First-principles data

formula; space group; case; method; remark; result
B4PAs2Sb; R3m; -0.5% biaxial strain in the (11-20) plane; PBEsol; without LO-TO splitting; top optical phonon 790 cm-1
Pb4SSeTe2; Pmm2; -; r2SCAN; doubtful; mean electron mass 0.18 m_e